Formula, Space group, System, Method, Energy of formation [eV]
Ba3 O7 Ta2, I4/mmm, "neutral O vacancy (site 3 of 3), 24-atom cell, μ_i = μ_i(pure element)", GGA-PBEsol, 6.50
Mo2 Ru5 W1, Fmm2, "neutral Mo antisite on the W site, 32-atom cell, μ_i = μ_i(pure element)", SevenNet-0 (machine-learned potential), 0.08